First-principles data

HISS gives a neutral Pt-on-In antisite defect (Pt_In) in WPt9In2 in P4/mmm, #123 (24-atom simulation cell) a DOS within ~0.4 eV of EF of 0.410 states/eV per atom.
When Fe2O3 (α, corundum, R-3c) is measured, the ordered moment is 5 μB (for Fe, approximate, neutron diffraction). DFT-HSE06 predicts that Fe2O3 in R-3c, #167 has a DOS within ~0.4 eV of EF of 0.000 states/eV per atom and a largest on-site spin moment of 0.954 μ_B.